{"compound": "L12 Mg3In", "space_group": "Pm-3m", "method": "the RPA on formation and cohesion (on PBEsol's orbitals)", "remark": "from fcc In", "ΔEf^RPA [eV per atom]": -0.09}
{"compound": "LaAu2", "space_group": "P6/mmm", "method": "the RPA on formation and cohesion (on PBEsol's orbitals)", "ΔEf^RPA [eV per atom]": -0.76}
{"compound": "ScPtSi", "space_group": "Pnma", "method": "the RPA on formation and cohesion (on PBEsol's orbitals)", "ΔEf^RPA [eV per atom]": -1.20}
{"compound": "rock-salt ScN", "space_group": "Fm-3m", "method": "the RPA on formation and cohesion (on PBEsol's orbitals)", "ΔEf^RPA [eV per atom]": -2.06, "E_coh (RPA) [eV per atom]": 6.28, "experiment": "formation enthalpy = -68 kcal/mol (298 K), cohesive energy = 6.7 eV per atom (rock-salt)"}
{"compound": "NiSi2", "space_group": "Fm-3m", "method": "the RPA on formation and cohesion (on PBE's orbitals)", "ΔEf^RPA [eV per atom]": -0.24, "E_coh (RPA) [eV per atom]": 4.49, "experiment": "formation enthalpy = -86.5 kJ/mol (298 K)"}
{"compound": "Be2PN3", "space_group": "Cmc21", "method": "the RPA on formation and cohesion (on PBE's orbitals)", "ΔEf^RPA [eV per atom]": -1.08, "E_coh (RPA) [eV per atom]": 5.11}
{"compound": "SnTeS4", "space_group": "P-3m1", "method": "the RPA on formation and cohesion (on PBEsol's orbitals)", "remark": "from white Sn", "ΔEf^RPA [eV per atom]": -0.20}
{"compound": "FeSi", "space_group": "Pm-3m", "method": "the RPA on formation and cohesion (on PBEsol's orbitals)", "ΔEf^RPA [eV per atom]": -0.28, "E_coh (RPA) [eV per atom]": 4.49, "experiment": "FeSi (P213): formation enthalpy = -19 kcal/mol (298 K)"}